a free-standing (111) film of 3 cation layers cut from non-polar orthorhombic (Pbcn) ZrO2 (indexed on a 5.0 × 5.6 × 5.2 Å cell, bare) was studied in r2SCAN+rVV10 (remark: not checked against measurements; the Pbcn crystal isn't quite a minimum; the film left that phase as it relaxed, and what it became depends on the search), where its half the slab's total excess 2D stress along the 7.22 Å lattice vector (tensile positive) equals 3.22 N/m, its half the slab's total excess 2D stress perpendicular to the 7.22 Å lattice vector (tensile positive) equals 1.40 N/m and its excess shear stress abs(σ_12) per slab surface (axis 1 along the 7.22 Å lattice vector) equals 2.96 N/m.